{"compound": "PbCr2O6", "space_group": "P-31m", "method": "SOGGA", "average volume per atom [A^3/atom]": 11.9}
{"compound": "Ti2Rh2CoNi3", "space_group": "Fmmm", "method": "r2SCAN+rVV10", "enthalpy of formation [eV/atom]": -0.51}
{"compound": "NS", "space_group": "P21/c", "system": "external pressure of 3 GPa", "method": "rev-vdW-DF2", "remark": "without LO-TO splitting", "highest optical phonon frequency at Γ [cm^-1]": 913}
{"compound": "MgIn2Se4", "space_group": "P-42m", "method": "LDA", "calculated direct gap Eg,dir [eV]": 0.921}